Calculations on monoclinic Sr₂Cr(BO₃)₂ (space group C2/m) with r2SCAN+rVV10 yield a formation energy per atom of -2.81 eV/atom. With r2SCAN+rVV10, we obtain for rhombohedral ArNi₂O₄ (space group R-3m) a formation energy per atom of -0.78 eV/atom.